[r²SCAN with spin–orbit coupling] Ag3GeP7 in P21/m: valence spin splitting = 0.00 meV, valence spin splitting coefficient α = 0.00 eV Å, conduction spin splitting = 0.00 meV, conduction spin splitting coefficient α = 0.00 eV Å
[r²SCAN with spin–orbit coupling] C12H11Cl2N3Zn in P-1, #2: valence spin splitting = 0.00 meV, valence spin splitting coefficient α = 0.00 eV Å, conduction spin splitting = 0.00 meV, conduction spin splitting coefficient α = 0.00 eV Å
[r²SCAN with spin–orbit coupling] C20H17NO8S2 in P1, #1: valence spin splitting = 0.00 meV, conduction spin splitting = 0.00 meV
[r²SCAN with spin–orbit coupling] ZnAu2(SO4)4 in Fdd2, #43: valence spin splitting = 0.00 meV, conduction spin splitting = 2 meV
[r²SCAN with spin–orbit coupling] C12H24S4 in P21: valence spin splitting = 1 meV, conduction spin splitting = 0.00 meV
[r²SCAN with spin–orbit coupling] BaAgF5 in P-1, #2: valence spin splitting = 0.00 meV, valence spin splitting coefficient α = 0.00 eV Å, conduction spin splitting = 0.00 meV, conduction spin splitting coefficient α = 0.00 eV Å
[r²SCAN with spin–orbit coupling] BaAsF5 in P-1: valence spin splitting = 0.00 meV, valence spin splitting coefficient α = 0.00 eV Å, conduction spin splitting = 0.00 meV, conduction spin splitting coefficient α = 0.00 eV Å
[r²SCAN with spin–orbit coupling] Cs2Pt(CN)4 in Imma: valence spin splitting = 0.00 meV, valence spin splitting coefficient α = 0.00 eV Å, conduction spin splitting = 0.00 meV, conduction spin splitting coefficient α = 0.00 eV Å
[r²SCAN with spin–orbit coupling] C3H12BN in R3m, #160: valence spin splitting = 0.00 meV, conduction spin splitting = 0.00 meV
[r²SCAN with spin–orbit coupling] C28H24HgN2O2S2 in P-1: valence spin splitting = 0.00 meV, valence spin splitting coefficient α = 0.00 eV Å, conduction spin splitting = 0.00 meV, conduction spin splitting coefficient α = 0.00 eV Å
[r²SCAN with spin–orbit coupling] NaRhBr4 in C2/m, #12: valence spin splitting = 0.00 meV, valence spin splitting coefficient α = 0.00 eV Å, conduction spin splitting = 0.00 meV, conduction spin splitting coefficient α = 0.00 eV Å
[r²SCAN with spin–orbit coupling] Ba9La2S12 in C2/m, #12: valence spin splitting = 0.00 meV, valence spin splitting coefficient α = 0.00 eV Å, conduction spin splitting = 0.00 meV, conduction spin splitting coefficient α = 0.00 eV Å
[r²SCAN with spin–orbit coupling] BaCa2WN4 in Pmn21, #31: valence spin splitting = 0.00 meV, valence spin splitting coefficient α = 0.12 eV Å, conduction spin splitting = 0.00 meV, conduction spin splitting coefficient α = 0.06 eV Å
[r²SCAN with spin–orbit coupling] C13H15ClO in P-1, #2: valence spin splitting = 0.00 meV, valence spin splitting coefficient α = 0.00 eV Å, conduction spin splitting = 0.00 meV, conduction spin splitting coefficient α = 0.00 eV Å
[r²SCAN with spin–orbit coupling] Y6OsI10 in P-1, #2: valence spin splitting = 0.00 meV, valence spin splitting coefficient α = 0.00 eV Å, conduction spin splitting = 0.00 meV, conduction spin splitting coefficient α = 0.00 eV Å
[r²SCAN with spin–orbit coupling] C10H6N2O4 in P-1, #2: valence spin splitting = 0.00 meV, valence spin splitting coefficient α = 0.00 eV Å, conduction spin splitting = 0.00 meV, conduction spin splitting coefficient α = 0.00 eV Å
[r²SCAN with spin–orbit coupling] KAl3Si3O10(OH)2 in Cc: valence spin splitting = 0.00 meV, conduction spin splitting = 0.00 meV
[r²SCAN with spin–orbit coupling] LiMgSbO4 in Imma, #74: valence spin splitting = 0.00 meV, valence spin splitting coefficient α = 0.00 eV Å, conduction spin splitting = 0.00 meV, conduction spin splitting coefficient α = 0.00 eV Å
[r²SCAN with spin–orbit coupling] C10H12Se4 in P21/c, #14: valence spin splitting = 0.00 meV, valence spin splitting coefficient α = 0.00 eV Å, conduction spin splitting = 0.00 meV, conduction spin splitting coefficient α = 0.00 eV Å
[r²SCAN with spin–orbit coupling] Rb4AuI2Cl in P2/m, #10: valence spin splitting = 0.00 meV, valence spin splitting coefficient α = 0.00 eV Å, conduction spin splitting = 0.00 meV, conduction spin splitting coefficient α = 0.00 eV Å
[r²SCAN with spin–orbit coupling] Ba2Pt3O8 in C2/m, #12: valence spin splitting = 0.00 meV, valence spin splitting coefficient α = 0.00 eV Å, conduction spin splitting = 0.00 meV, conduction spin splitting coefficient α = 0.00 eV Å
[r²SCAN with spin–orbit coupling] RbVO2(IO3)2 in P-1, #2: valence spin splitting = 0.00 meV, valence spin splitting coefficient α = 0.00 eV Å, conduction spin splitting = 0.00 meV, conduction spin splitting coefficient α = 0.00 eV Å
[r²SCAN with spin–orbit coupling] K2MgBr3F in Immm, #71: valence spin splitting = 0.00 meV, valence spin splitting coefficient α = 0.00 eV Å, conduction spin splitting = 0.00 meV, conduction spin splitting coefficient α = 0.00 eV Å
[r²SCAN with spin–orbit coupling] YAg(CO3)2 in C2/c, #15: valence spin splitting = 0.00 meV, valence spin splitting coefficient α = 0.00 eV Å, conduction spin splitting = 0.00 meV, conduction spin splitting coefficient α = 0.00 eV Å
[r²SCAN with spin–orbit coupling] LiCaLaS3 in Pnma: valence spin splitting = 0.00 meV, valence spin splitting coefficient α = 0.00 eV Å, conduction spin splitting = 0.00 meV, conduction spin splitting coefficient α = 0.00 eV Å
[r²SCAN with spin–orbit coupling] La3CuSe6 in P21/m: valence spin splitting = 0.00 meV, valence spin splitting coefficient α = 0.00 eV Å, conduction spin splitting = 0.00 meV, conduction spin splitting coefficient α = 0.00 eV Å
[r²SCAN with spin–orbit coupling] Cs2PbCd2Te4 in C2/m, #12: valence spin splitting = 0.00 meV, valence spin splitting coefficient α = 0.00 eV Å, conduction spin splitting = 0.00 meV, conduction spin splitting coefficient α = 0.00 eV Å
[r²SCAN with spin–orbit coupling] C10H18F6N4Si in P21/c, #14: valence spin splitting = 0.00 meV, valence spin splitting coefficient α = 0.00 eV Å, conduction spin splitting = 0.00 meV, conduction spin splitting coefficient α = 0.00 eV Å
[r²SCAN with spin–orbit coupling] TlAtCl4 in Fddd, #70: valence spin splitting = 0.00 meV, valence spin splitting coefficient α = 0.00 eV Å, conduction spin splitting = 0.00 meV, conduction spin splitting coefficient α = 0.00 eV Å
[r²SCAN with spin–orbit coupling] KNaSnS3 in Cmcm, #63: valence spin splitting = 0.00 meV, valence spin splitting coefficient α = 0.00 eV Å, conduction spin splitting = 0.00 meV, conduction spin splitting coefficient α = 0.00 eV Å
[r²SCAN with spin–orbit coupling] BaSrLaBiO6 in Pc, #7: valence spin splitting = 0.00 meV, valence spin splitting coefficient α = 0.08 eV Å, conduction spin splitting = 0.00 meV, conduction spin splitting coefficient α = 0.06 eV Å
[r²SCAN with spin–orbit coupling] LiH2C5O4 in P-1, #2: valence spin splitting = 0.00 meV, valence spin splitting coefficient α = 0.00 eV Å, conduction spin splitting = 0.00 meV, conduction spin splitting coefficient α = 0.00 eV Å